First-principles data

Calculations on cubic Ga1 Rh2 Zr1 (space group Fm-3m, #225) with r2SCAN yield a magnetic moment of 0.07 μB/atom.
Calculations on orthorhombic C4 Sc3 V1 (space group Immm, #71) with r2SCAN yield a magnetic moment of 0.00 μB/atom.
Calculations on trigonal Ir1 K1 Mn1 O6 (space group P312, #149) with r2SCAN yield a magnetic moment of 0.00 μB/atom.
With r2SCAN, we obtain for La6CoRh2 (space group P21/c) a magnetic moment of 0.04 μB/atom.